Simulation summary

crystal, symmetry, system, theory, result
orthorhombic ZnMgGeO4, Imma, under uniaxial strain of -2% in the [100] direction, DFT (PBEsol), distance from O to its farthest first-shell neighbor 2.171 Å; average strain perpendicular to the loading direction 0.551 %
InAlP2, P-4m2, +0.8% biaxial strain in the (001) plane, DFT (PBE), relative change in the (001) interplanar spacing -0.839 %